At the MACE-MPA-0 (machine-learned potential) level, Co4NiSi10 (Immm, no. 71) ((001) in-plane biaxial strain of +0.8%) shows a strain energy of 1.716 meV per atom and an avg. in-plane stress (+ = tension) of 2.576 GPa.
At the PET-OMAD-S (machine-learned potential) level, B-alpha cesium tin triiodide (ε_[001] = -1.6%, uniaxial) shows a strain energy of 1.600 meV per atom and a longitudinal stress in uniaxial tension (+) or compression (−) of -0.734 GPa.